Calculated properties

AgCsTe (space group Cmcm) was studied in r²SCAN+rVV10, where its net magnetization equals 0.0 Bohr magnetons per atom.